First-principles data

We ran LDA on O4OsRb2 (#121) (remark: doubtful) and found that its hole mass (harmonic mean over directions) is 8.422 m_e.